formula & symmetry & system & theory & remark & ⁶⁹Ga quadrupolar coupling constant C_Q [MHz] & integrated spin magnetization in the atom's Voronoi volume [electrons] \\
\hline
GaN & - & arsenic incorporated on the gallium sublattice, charge +1, spin 1/2, about C3v symmetry, nucleus: Ga with 4 N at 1.93 to 2.01 Å, 3.86 Å from the atom with the most spin, mean of 6 alike & DD-PBE0 on HSE06 geometries & this charge is never the stable one & 18.2 & 0.001 \\
β-Ga2O3 & C2/m, #12 & pair made of a vacancy on the oxygen sublattice and nitrogen incorporated on the oxygen sublattice, charge +2, spin 1/2, on the O site with 4 Ga at a mean 2.01 Å and the O site with 3 Ga at a mean 1.87 Å, about C1 symmetry, nucleus: Ga with 4 O at 1.83 to 1.87 Å, 3.33 Å from the atom with the most spin & PBEsol on HSE06 geometries & - & -16.5 & -0.001 \\
InGaZnO4 & P2/m & Al on Ga's site next to interstitial F, Ga and Zn ordered in rows, charge +2, spin 3/2, about C1 symmetry, nucleus: Ga with 5 O at 1.89 to 2.10 Å, 4.38 Å from the atom with the most spin & r²SCAN on HSE06 geometries & - & 10.4 & -0.011 \\